DFT results

r2SCAN+rVV10 gives a surface Ir atom (bonded to 9 Ir, and to Cl of the adsorbate; 1.2 Å below the adsorbate-free surface's top heavy atom; one of 2 alike) beside intact adsorbed InCl3 on (2×2)-O_fcc/Ir(111) at θ_O = 0.25 (coverage 0.98 per nm²) (remark: partly dissociated, with a bond stretched by over 18%) a shortest Ir–Ir bond length of 2.71 angstrom, an Ir-Ir bond length (max) of 2.74 angstrom and a d(Ir–Cl_ads) of 2.38 angstrom.